Simulation summary

Task: estimate the DFT-LDA result for a sulfur dopant on a selenium site (S_Se) (site 2 of 2) in InAlSe₂ (space group Cc, #9) (1 in 16) (remark: doubtful: it includes the strain energy of another functional's geometry).
Answer: substitution energy E_sub -0.47 eV